compound & space group & system & theory & result \\
\hline
In$_{8}$Sn & #139 & (110) slab & r2SCAN & surface formation energy 0.41 J/m^2 \\
Mn$_{2}$TeO$_{6}$ & #136 & - & HSE06 & computed minimum direct energy gap 2.37 eV \\
Zr4Co2In4Sn & Cmmm & - & r2SCAN & highest magnetic moment on any atom 1.11 μ_B; J$_{s}$ 0.00 T; Fermi-level spin polarization magnitude 0.00 %; E(lowest non-FM order) − E(FM) -36 meV per magnetic atom \\
defect chalcopyrite CdGa2S4 & I-4 & - & r2SCAN & ΔH$_{f}$ -0.84 eV/atom \\
FeCo$_{7}$ & #225 & temperature: 300 & self-consistent phonons (a learned potential corrected by r2SCAN, on DFT's structure as the potential relaxed it when warm) & minimum static SCPH frequency in the supercell at 300 K with a machine-learned potential corrected to r2SCAN 58 1/cm; SCPH static frequency of the lowest cell-doubling phonon at 300 K with an r2SCAN-corrected MLIP 94 1/cm; static frequency of the lowest-lying zone-centre optic mode at 300 K by SCPH with an interatomic potential corrected to the r2SCAN level 134 1/cm; SCPH anharmonicity parameter σ at T = 300 K with quantum nuclear motion, using an interatomic potential corrected to the r2SCAN level 0.15; V(300 K) from SCPH with an ML potential corrected to r²SCAN 11.07 Å^3/atom; vibrational contribution to the free energy at 300 K by SCPH with an interatomic potential corrected to the r2SCAN level -0.4 meV atom⁻¹ \\
Ta$_{3}$O$_{7}$F & #65 & - & r2SCAN & density 8.44 g/cm3; formation energy ΔE$_{cp}$ relative to the most competing phases -1 meV atom⁻¹; E$_{coh}$ 7.22 eV/atom \\
FeCuSb & P4/nmm & - & r2SCAN & ΔH$_{f}$ 0.05 eV/atom \\
NbW$_{3}$ & #225 & - & r2SCAN & mean atomic volume 16.3 Å^3/atom \\